{"compound": "(0001) surface of ruthenium with every fcc hollow occupied by one hydrogen atom", "system": "Si atom (bonded to H and N, and to 3 Ru of the surface) of intact adsorbed SiH3(NMe2), surface coverage 0.99 nm⁻²", "method": "r2SCAN+rVV10", "bond length Si-H [Å]": 1.49, "bond length Si-N [Å]": 1.76, "shortest bond length Si-Ru (to the surface) [Å]": 2.37, "longest bond length Si-Ru (to the surface) [Å]": 2.86, "height above the adsorbate-free surface's top heavy atom [Å]": 2.2}